Computed values

[rev-vdW-DF2//r2SCAN+rVV10] α-AlF3(01-12) at its fivefold site, reaction Al* + 3 F* + PEt3(g) → Al vacancy + AlF3(PEt3)(g) at a top Al atom (originally bonded to 5 F), 1.92 nm² cell (remark: not checked against measurements): energy change of the overall reaction per etched atom = 3.15 eV
[ωB97M-V//r2SCAN+rVV10] non-crystalline ZrF4, reaction Zr* + 4 F* + 4 SiBr4(g) → Zr vacancy + ZrBr4(g) + 4 SiFBr3(g) at a top Zr atom (originally bonded to 6 F), 1.39 nm^2 surface supercell (remark: r2SCAN+rVV10 missed its lab check on which materials etch; one site of one small amorphous model): energy change of the overall reaction per etched atom = 1.68 eV